Computed values

With GGA-PBEsol, we obtain for cubic ordered Sn0.375Ge0.625 (P-43m, #215) a mass density of 5.509 g/cm^3, a mean nearest-neighbour distance of 2.555 Å, a lattice parameter a of 6.007 Å and a Sn-site bond length averaged over the 4 nearest neighbours of 2.634 Å. With GGA-PBEsol, we obtain for cubic Hg2Re2O7 (Fd-3m, #227) a mass density of 10.56 g/cm^3, a mean nearest-neighbour distance of 2.019 Å, a lattice parameter a of 10.37 Å and a Hg-site bond length averaged over the 2 nearest neighbours of 2.245 Å. Calculations on tetragonal Sr2PbTiO6 (P4mm, #99) with GGA-PBEsol yield a mass density of 6.264 g/cm^3, a mean nearest-neighbour distance of 2.094 Å, a lattice parameter a of 3.939 Å, a c-axis length of 8.992 Å and a minimum pair distance r_min around Pb sites of 2.093 Å. Calculations on hexagonal CoVTe4 (P-6m2, #187) with rev-vdW-DF2 yield a mass density of 7.103 g/cm^3, a mean nearest-neighbour distance of 2.633 Å, a lattice parameter a of 3.609 Å, a c-axis length of 12.86 Å and a Co-site bond length averaged over the 6 nearest neighbours of 2.561 Å. Calculations on trigonal FeMnNi (P3m1, #156) with GGA-PBEsol yield a mass density of 9.222 g/cm^3, a mean nearest-neighbour distance of 2.369 Å, a lattice parameter a of 2.427 Å, a c-axis length of 5.982 Å and a Mn-site bond length averaged over the 12 nearest neighbours of 2.420 Å. With GGA-PBEsol, we obtain for trigonal ordered Cd0.5Zn0.5S (P3m1, #156) a mass density of 4.581 g/cm^3, a mean nearest-neighbour distance of 2.373 Å, a lattice parameter a of 3.937 Å, a c-axis length of 6.532 Å and a S-site bond length averaged over the 4 nearest neighbours of 2.427 Å. With GGA-PBE, we obtain for monoclinic CoRuGeSi (P21, #4) a mass density of 8.307 g/cm^3, a mean nearest-neighbour distance of 2.364 Å, a lattice parameter a of 4.678 Å, a b-axis lattice constant of 4.742 Å, a c-axis length of 4.700 Å and an angle β between the conventional lattice vectors a and c of 91.14 °. With GGA-PBEsol, we obtain for rhombohedral RhAgCu4 (R-3m, #166) a mass density of 8.409 g/cm^3, a mean nearest-neighbour distance of 2.465 Å, a lattice parameter a of 3.750 Å, a c-axis length of 22.62 Å and a Rh-site bond length averaged over the 8 nearest neighbours of 2.451 Å. With GGA-PBE, we obtain for L10 NiFe (P4/mmm) (started as P4/mmm) a mass density of 8.426 g/cm^3, a mean nearest-neighbour distance of 2.510 Å, a lattice parameter a of 2.510 Å, a c-axis length of 3.583 Å and a minimum pair distance r_min around Ni sites of 2.510 Å. Experimentally, NiFe (P4/mmm) has a = 2.533, c = 3.582 Å (tetrataenite, X-ray diffraction). Experimentally, NiFe (tetrataenite, P4/mmm) has a density of 8.275 g/cm³ (calculated from cell). With GGA-PBE, we obtain for trigonal ScAu2NiO4 (P-3m1, #164) (remark: not the ground state) a mass density of 8.979 g/cm^3, a mean nearest-neighbour distance of 2.052 Å, a lattice parameter a of 3.136 Å, a c-axis length of 12.19 Å and a Ni-site bond length averaged over the 6 nearest neighbours of 2.030 Å. With r2SCAN+D3(BJ), we obtain for H2TeO3 (P1) a mass density of 4.578 g/cm^3, a mean nearest-neighbour distance of 1.245 Å, a lattice parameter a of 4.410 Å, a b-axis lattice constant of 5.152 Å, a c-axis length of 5.899 Å and a Te-site bond length averaged over the 3 nearest neighbours of 1.905 Å. Experimentally, H2TeO3 (phase not stated) has a density of 3 g/cm³ (298 K). Calculations on HfVSi2 (Pmn21) with DFT-LDA yield a mass density of 8.181 g/cm^3, a mean nearest-neighbour distance of 2.467 Å, a lattice parameter a of 3.654 Å, a b-axis lattice constant of 6.360 Å, a c-axis length of 4.988 Å and a Hf-site bond length averaged over the 7 nearest neighbours of 2.699 Å.